DFT results

MnZn3Te4 (P-42m) by DFT-PBEsol => stiffness matrix element C33 64.69 GPa, stiffness matrix element C44 25.74 GPa, max. atomic spin moment ms 4.199 μB, isotropic Poisson ratio (VRH) 0.321, longitudinal wave speed cL in a polycrystal 3.647 km s⁻¹, isotropic aggregate VS 1.871 km s⁻¹
SrAuSF (P4/nmm) by BEEF-vdW => average volume per atom 19.8 Å^3/atom
Sr2PdAg (P4/mmm) by DFT-r2SCAN => density of electronic states g(E) within roughly 0.2 eV on either side of the Fermi level 0.482 states/eV per atom, ⟨vF⟩ 5.885 10⁵ m/s, intraband plasma frequency ωp (isotropic average) 4.769 eV, in-plane Drude plasma frequency 4.826 eV, Drude plasma energy ħω_p along the c axis 4.652 eV, (ρλ)_avg over directions 16.68 10⁻¹⁶ Ω m²
SnSiGe2 (Pmm2), at 4.5 GPa by PET-OMat-S (machine-learned potential) => average volume per atom 24.1 Å^3/atom